DFT results

Within DFT-HSE06, the LaYAsSb(11-20) surface [No. 160] (8.6 Å film) is found to have an electron affinity (EA) of 3.61 eV.